formula & case & theory & remark & result \\
\hline
B_i point defect near the interface of a-Al$_2$O$_3$ on a-InGa$_3$Zn$_2$O$_8$ & 1.4 Å into the amorphous InGa3Zn2O8 from interface 2, bonded to 4 O at charge +3, bonded to 1 Ga + 2 O at charge +1 & DFT-r2SCAN & one site in one model; one charge is only metastable; the glass itself may hold the carrier; includes a wider rearrangement of the stack; the defect moves or rebonds away from this site; not converged with the cell's size; an unsure charge correction; its depth differs with its charge; the same calculation in HSE06 missed its lab check & (+3/+1) charge transition level above the VBM of amorphous InGa$_3$Zn$_2$O$_8$ 2.40 eV \\
F_i point defect near the interface of a-HfO$_2$ on a-InGa$_3$Zn$_2$O$_8$ & 0.1 Å into the amorphous HfO2 from interface 1, bonded to 1 Hf + 1 Zn at charge +1, bonded to 2 Hf + 1 Zn at charge -1 & DFT-HSE06 & one site in one model; involves a charge at which the stack's own anions bond to each other; this method missed its lab check & (+1/0) charge transition level above the VBM of amorphous InGa$_3$Zn$_2$O$_8$ 1.25 eV; E$_C$ − E$_t$ (+1/0, a-InGa$_3$Zn$_2$O$_8$) 1.61 eV; (+1/0) charge transition level above the VBM of amorphous HfO$_2$ 0.69 eV; E$_C$ − E$_t$ (+1/0, a-HfO$_2$) 4.87 eV \\